Simulation summary

aqueous Ge–Si oxidation reaction between H$_2$O$_2$ and the GeH$_3$–SiH$_3$ molecular cluster model of SiGe, +3 explicit H2O, 1 M etchant, 1-step oxidation, alternative to the lowest route found by r2SCAN-D4/SMD//B3LYP-D4 (remark: this method missed its lab check; ωB97M-V's barriers for Ge and SiGe are far above those from measured etch rates) -> ΔG‡(25 °C, largest rise from reactants or any earlier minimum) 85.0 kJ mol⁻¹
amorphous In-Ga-Zn-O (In:Ga:Zn = 1:1:2), O atom (bonded to 2 In and 2 Zn; 3.17 Å from the defect) at an O vacancy (charge 0; the missing O was bonded to 2 In and 2 Zn; nearest metals Zn at 1.7 Å, In at 1.7 Å, In at 2.3 Å, Zn at 3.0 Å and Ga at 3.5 Å) by r2SCAN (remark: such values missed their lab check; a learned potential made the glass; the structure isn't a minimum in HSE06) -> ¹⁷O NMR quadrupolar coupling parameter C_Q -2.25 MHz, electric-field-gradient (EFG) asymmetry η 0.47
L12 YTl$_3$, cell and coordinates from the r²SCAN meta-GGA by r2SCAN + spin-orbit coupling + Boltzmann transport with a constant mean free path (remark: not checked against measurements) -> transverse Lorentz-force magnetoresistance Δρ/ρ (mean over three axes, B × MFP = 100 T nm) 2.3 %, transverse Lorentz-force magnetoresistance Δρ/ρ (mean over three axes, B × MFP = 1000 T nm) 45 %, relative resistivity change from orbital motion in a longitudinal magnetic field, averaged over three axes at Bℓ = 100 T nm 1.4 %, relative resistivity change from orbital motion in a longitudinal magnetic field, averaged over three axes at Bℓ = 1000 T nm 27 %
amorphous In-Ga-Zn-O (In:Ga:Zn = 2:1:1), Zn atom (bonded to 5 O; 2.74 Å from the defect) at an O vacancy (charge 0; the missing O was bonded to 2 In and 1 Ga; nearest metals Ga at 1.6 Å, In at 1.9 Å, In at 2.6 Å, Zn at 2.7 Å and Zn at 2.9 Å) by r2SCAN (remark: such values missed their lab check; a learned potential made the glass) -> electric quadrupole interaction constant C_Q(⁶⁷Zn) 9.0 MHz, electric-field-gradient (EFG) asymmetry η 0.19
amorphous SiO$_2$ with 4.1 F atoms/nm², band of the Si-F stretch of F bonded to Si (mixed with the motion of the slab's own bonds; 4 modes per cell), computational cell 1.5 nm² in area by rev-vdW-DF2 (remark: one small patch, and a learned potential made the glass) -> average bond length for the stretching mode 1.586 Å
NiAl(110) with 9.7 F per nm² on its terrace, etch step *NiF + *F → NiF2(g) (the Ni is an adatom, and takes F from the terrace), periodic surface cell, 0.92 nm² in area by rev-vdW-DF2//r2SCAN+rVV10 (remark: not checked against measurements) -> reaction energy, final state the adsorbed product in its most stable form found 0.02 eV
a Si dangling bond (backed by two N and one O) near the interface of Si2N2O on Si(001), 3.4 Å into the amorphous Si2N2O from interface 2, total charge 0, reaction: Si-H → bare Si + H on a nearby anion by HISS + transition-state theory with a kT/h prefactor (remark: one path at one site in one model; a route with other bond changes is lower; not checked against measurements) -> log10 of the zero-point-energy-corrected forward reaction frequency in Hz (s⁻¹) at 125 °C -28.3, log10 of the zero-point-energy-corrected forward reaction frequency in Hz (s⁻¹) at 400 °C -11.2, log10(k$_{rev}$/s⁻¹) with zero-point energy correction at 125 °C 8.7, log10(k$_{rev}$/s⁻¹) with zero-point energy correction at 400 °C 10.6
amorphous In-Ga-Zn oxide (In:Ga:Zn = 1:2:1), O atom (bonded to 1 In and 2 Ga; 3.96 Å from the defect) at interstitial H (charge -1; as a hydroxyl; nearest metals In at 2.5 Å, In at 2.6 Å, In at 2.6 Å, Ga at 2.9 Å and In at 3.0 Å) by LAK on r2SCAN geometries (remark: such values missed their lab check; a learned potential made the glass; it may ionize in a larger cell; metals trap two of the electrons, and in HSE06 such forms are almost never as stable as charge +1; includes a lasting rearrangement of the glass) -> ¹⁷O NMR quadrupolar coupling parameter C_Q 4.10 MHz
a-InZnO (In:Zn = 2:1), In atom (with a share of the trapped electrons; neighbours O at 2.20, 2.21, 2.26 and 2.32 Å; nearest metal In at 3.08 Å; 5.86 Å from the defect) at interstitial H (charge -1; as a hydroxyl; nearest metals Zn at 2.6 Å, In at 2.7 Å, In at 2.8 Å, Zn at 2.9 Å and In at 3.1 Å) by r2SCAN (remark: not checked against measurements; a learned potential made the glass; it may ionize in a larger cell; metals trap two of the electrons, and in HSE06 such forms are almost never as stable as charge +1; without the cell's charged background, about 0.2 eV higher per unit of positive charge; with the core hole its sign may differ) -> initial-state contribution to the In 1s binding energy shift from the average over In atoms in the defect-free film 0.43 eV, In 1s binding energy shift in the initial-state approximation, relative to the same atom without the defect 0.23 eV
InGaZnO$_4$ in the amorphous phase, Zn atom (with a share of the trapped electrons; neighbours O at 1.99, 2.02 and 2.03 Å; nearest metal In at 2.55 Å; 5.51 Å from the defect) at interstitial H (charge -1; as a hydroxyl; nearest metals Zn at 2.5 Å, Ga at 2.6 Å, Ga at 2.6 Å, Zn at 2.7 Å and In at 3.0 Å) by LAK ΔSCF on r2SCAN geometries (remark: not checked against measurements; a learned potential made the glass; it may ionize in a larger cell; metals trap two of the electrons, and in HSE06 such forms are almost never as stable as charge +1; includes a lasting rearrangement of the glass; without the cell's charged background, about 0.2 eV higher per unit of positive charge) -> zinc 2p core-level binding energy minus its mean value in the film without defects -0.11 eV
extra Mo atom in phosphosilicate glass with one P to eight Si, q = 0, mean over supercells by r2SCAN (remark: the glass is a bond-switching model; a saddle is unconfirmed) -> Bader charge on the molybdenum (Mo) atom at the migration transition state 1.41 e, total spin moment at the transition state (TS) of the hop 0 μB, distance from Mo to its nearest atom at the transition state of migration 1.67 Å, E$_{strain}$ of the glass (transition state of migration) 11.79 eV
Li-Pd compound Li$_3$Pd in Fm$\bar{3}$m, no. 225 by r2SCAN + Boltzmann transport with electron-phonon scattering (remark: this method missed its lab check) -> phonon contribution to the electrical resistivity at 295 K 10.6 μΩ·cm, electron mean free path λ at 295 K, from the ρλ product and the phonon-limited resistivity 12.3 nm
non-crystalline Al$_2$O$_3$ with 7.2 surface OH groups per square nanometer, reaction [C2H5O]* + Ru(EtCp)2 → EtCp* + [C2H5O]Ru(EtCp) (Ru(EtCp)2 = bis(ethylcyclopentadienyl)ruthenium) at a full inhibitor layer of ethanol (bound by EtOH + OH* → C2H5O* + H2O; 5.4 per nm²), less one molecule per cell,, cell footprint 1.11 nm², gas pressure set to 10 Pa by transition-state theory on optB88-vdW//r2SCAN+rVV10 (remark: not checked against measurements; a higher saddle may lie on the way; from a constrained structure, not a true saddle; one patch of a glass that a learned potential made; the products lie above the transition state; the slab has a lower form; with estimated vibrations) -> log10 of the site-normalized net reaction rate in s⁻¹ at 150 °C, with competing channels neglected -38.7, log10 of the site-normalized net reaction rate in s⁻¹ at 250 °C, with competing channels neglected -31.7, log10 of the site-normalized net reaction rate in s⁻¹ at 350 °C, with competing channels neglected -27.0
SnClBr$_3$⁺ → SnBr$_3$⁺ + Cl (gas phase) by ωB97M-V//ωB97X-D3(BJ) (remark: not checked against measurements) -> fragmentation energy at 0 K 1.36 eV
Cu_W at the (112)[1$\bar{1}$0] symmetric tilt grain boundary in C11b WSi$_2$, solute coverage of one atom per 0.82 nm² by r2SCAN (remark: not checked against measurements) -> solute-induced change in the work of separation per solute atom in the Rice-Wang model, lowest-energy site on either fracture surface (negative = embrittling) -2.09 eV, change in ideal work of separation per area, solute in its most stable free-surface site on either side -0.41 J m⁻², ΔE$_{seg}$,surf vs substitutional site in bulk WSi$_2$, most stable site on either fracture surface, negative if bound -2.61 eV
Ru-Al compound Ru$_2$Al$_3$ in I4/mmm, no. 139, Al self-interstitial, (Al-Al)_Al dumbbell interstitial, ~⟨010⟩ orientation by r2SCAN + dilute-defect thermodynamics with r2SCAN vibrations (remark: not checked against measurements; uses lower magnetic states in which it wasn't relaxed) -> log10 of the equilibrium defect concentration per lattice site at 400 °C in the stoichiometric crystal -37.2, log₁₀ of the thermal-equilibrium defect concentration per lattice site at 400 °C for an 0.2 at.% Al excess -32.6, log₁₀ of the thermal-equilibrium defect concentration per lattice site at 400 °C for an 0.2 at.% Ru excess -41.9